Calculations on Ir₉Si₁₀ (space group P2₁/m) with DFT-PBEsol yield a net magnetic moment of 0.0 μB/atom.
With r2SCAN+rVV10, we obtain for CaAl₂As₂ (space group P6₃/mmc) a net magnetic moment of 0.0 μB/atom.
Calculations on ScAs (space group P6₃/mmc) with DFT-r2SCAN yield a net magnetic moment of 0.0 μB/atom.
Calculations on MgBe₃Po₂Te₂ (space group Pmm2) with r2SCAN+rVV10 yield a net magnetic moment of 0.0 μB/atom.
With r2SCAN+rVV10, we obtain for Mg₃TeSe₂ (space group Immm) a net magnetic moment of 0.0 μB/atom.
With r2SCAN+U, we obtain for Cr₈PaTiSn₇As₇O₄₈ (space group C2) (remark: the magnetic order is undecided) a net magnetic moment of 0.0 μB/atom.
Calculations on AgSc(SeO4)2 (space group C2/m) with DFT-r2SCAN yield a net magnetic moment of 0.0 μB/atom.
Calculations on WB₃ (space group P3̄m1) with DFT-r2SCAN yield a net magnetic moment of 0.0 μB/atom.
With r2SCAN+rVV10, we obtain for ordered Pd₂In₀.₅Al₀.₅ (space group P2₁/m) a net magnetic moment of 0.0 μB/atom.
With r2SCAN+rVV10, we obtain for HfPtSn (space group F4̄3m) a net magnetic moment of 0.0 μB/atom.
Calculations on NaHfTi₂N₄ (space group P3m1) with DFT-r2SCAN yield a net magnetic moment of 0.0 μB/atom.
Calculations on AuInSe₂ (space group R3̄m) with DFT-r2SCAN yield a net magnetic moment of 0.0 μB/atom.
With DFT-r2SCAN, we obtain for FeAlN (space group P4/mmm) (remark: the magnetic order is undecided) a net magnetic moment of 0.9 μB/atom.
Calculations on NbTeI (space group C2/m) with r2SCAN+D4 yield a net magnetic moment of 0.0 μB/atom.
With HSEsol, we obtain for In16SnSe7S16 (space group Cmm2) a net magnetic moment of 0.0 μB/atom.
Calculations on ScO(OH) (space group I4/m) with r2SCAN+rVV10 yield a net magnetic moment of 0.0 μB/atom.